Computed values

PBEsol gives a neutral Ca vacancy (11-fold site) in Ca3GeO [Imma] (30-atom cell, from the pure elements) a defect formation energy of 2.12 eV.
r2SCAN+D4 predicts that a neutral Al vacancy (site 3 of 4) in kyanite (Al2SiO5) [P-1] (32-atom cell, from the pure elements) (remark: doubtful: it includes the strain energy of another functional's geometry) has a defect formation energy of 13.94 eV.